Simulation summary

a free-standing (001) film of 6 cation layers cut from antipolar orthorhombic (Pbca) ZrO2, indexed on a 10.1 × 5.3 × 5.1 Å cell, bare, doped with 1 Sr for Zr and 1 O vacancy per 53 Å² cell, dopants in the outermost cation layer; r2SCAN+rVV10 (remark: not checked against measurements); mean Sr ECoN: 3.9; average bond length around strontium: 2.446 Å; average net Bader charge per Sr atom: 1.66 e; minimum Sr–oxygen vacancy separation: 2.28 Å; avg. bond-vector change (far from dopants): 0.03 Å